Calculated properties

We ran SevenNet-l3i5 (machine-learned potential) on La6As3BiSb2 [C2/m] and found that its formation energy is -1.35 eV per atom.